First-principles data

crystal  symmetry  method  G [GPa]  Young's modulus [GPa]  negative ratio of transverse to axial strain  volumetric mass density [g/cm^3]  modulus of hydrostatic compression [GPa]  universal elastic anisotropy index
LaNiZnGa2  Imm2  DFT (r2SCAN)  40.0  105  0.31  7.19  90.0  0.67
Zn3In2F8  C2/m  r2SCAN+rVV10  7.7  20.8  0.35  4.48  18.2  7.3